Computed values

formula	symmetry	system	functional	remark	E<sub>sol</sub> (no ZPE) [eV]
WN	Pm-3m	interstitial C, most stable site, C next to 6 W, C taken from diamond	r²SCAN	not checked against measurements	0.17